## TiCo2Pt in P4/mmm
PBEsol+SOC results
net spin moment: 0.44 μ_B/atom

## Al2 Ca3 Se6 in R3
DFT-PBEsol results
computed energy gap: 1.61 eV

## PtPdCu6 in P4/mmm
MACE-MPA-0 (machine-learned potential) results
formation enthalpy: -0.12 eV/atom

## In2 S3 in C2/c
PET-OMat-S+D3(BJ) (machine-learned potential) results
formation enthalpy: -0.60 eV/atom
experiment: In2 S3 (I41/amd): formation enthalpy = -82.8 kcal/mol, or -0.718 eV/atom (Knudsen mass spectrometry)

## Bi1 K1 O8 W2 in I-4
MACE-MPA-0 (machine-learned potential) results
volume: 15.1 A^3/atom

## Al1 B1 Ga3 P5 in Imm2, at the lattice parameters of Ga3AlBAs5
DFT-r2SCAN results
computed direct gap E_g,dir: 1.133 eV

## Ag1 Al1 Sc1 Zn1 in F-43m, +1% (001) biaxial strain
r²SCAN+rVV10 results
remark: doubtful: the average over energy may be far from the value at the Fermi level itself, and can even change the other way
near-Fermi-level density of states (DOS, window half-width ≈ 0.2 eV): 0.286 states/eV per atom

## Hf1 Zr2 in P6/mmm, -1% (0001) biaxial strain
HSE03 results
volume: 22.4 A^3/atom

## Au4 Sn1 in I-42m
DFT-PBEsol results
near-Fermi-level density of states (DOS, window half-width ≈ 0.4 eV): 0.267 states/eV per atom
highest zone-center phonon frequency of the computed cell: 179.1 cm-1

## Hf1 Ru1 Zn1 Zr1 in I4/mmm, at the lattice parameters of HfNbRuZn
DFT-r2SCAN results
remark: without LO-TO splitting
ω_max(Γ): 254 cm-1

## Br2 Cl1 Cs1 Pb1 in Cmc21
PET-OMat-S (machine-learned potential) results
aggregate shear-wave velocity V_S: 1.216 km/s
Debye temperature from elastic constants: 119.2 K

## Co3 Fe2 Mn1 in P4/mmm, -1.2% (110) biaxial strain
DFT-r2SCAN results
net spin moment: 2.33 μ_B/atom

## Ge1 K1 Tl1 in P-6m2
MACE-MPA-0 (machine-learned potential) results
remark: without LO-TO splitting
ω_max(Γ): 137 cm-1

## SiGe in Imm2
optB88-vdW results
remark: doubtful: it includes the strain energy of another functional's geometry
formation enthalpy: 0.03 eV/atom

## Hf1 O4 Zr1 in P-4m2
DFT-r2SCAN results
lowest zone-centre optic mode frequency (negative when imaginary): 81.60 cm-1
mean κ_lat (T = 300 K): 3.730 W/m·K
κ_ph(300 K) perpendicular to the c axis: 4.048 W/m·K
c-axis κ_lat at room temperature: 3.095 W/m·K
isotropic average of the lattice thermal conductivity tensor at room temperature in the absence of isotopic disorder: 3.735 W/m·K

## As1 Cd2 Sb3 Si2 in C2
DFT-r2SCAN results
D_calc: 5.227 g cm⁻³
mean nearest-neighbour distance: 2.535 Å
lattice constant a: 13.21 Å
lattice parameter b: 6.273 Å
cell parameter along the c axis: 6.212 Å
∠(a, c) of the conventional cell: 117.1 °